First-principles data

compound  symmetry  case  theory  remark  formation energy with Fermi level in mid gap [eV]
Ge(TeO3)2  P21/c  point defect Te_{Ge}, in the growth that favours it most  r²SCAN with HSE06 band edges  further charges may be stable  1.76